trigonal tellurium in P3$_{2}$21, #154 by r²SCAN => directional harmonic mean hole mass ⟨1/m$_{h}$*⟩⁻¹ 0.236 m0; vs experimental value: hole mass = 0.19 m_e
trigonal Ge5 Si7 in P3m1, #156, under uniaxial strain of +2% in the [1-100] direction by GGA-PBEsol => average transverse strain -0.447 %
In4P3Sb in Amm2 by DFT-LDA => Hill-averaged shear modulus G$_{H}$ 29.22 GPa, polycrystalline Young's modulus (Hill) 75.91 GPa, Voigt-Reuss-Hill Poisson ratio ν$_{VRH}$ 0.299, empirical-model Hv 4.412 GPa, aggregate compressional wave velocity V$_{P}$ 4.444 km/s, shear sound speed (polycrystalline) 2.380 km/s
Co1 Nb1 Te2, two-dimensional crystal, both in-plane lattice constants changed by +1% by GGA-PBEsol => strain energy 2.234 meV atom⁻¹, avg. in-plane σ$_{2D}$ (tension > 0) 1.196 N/m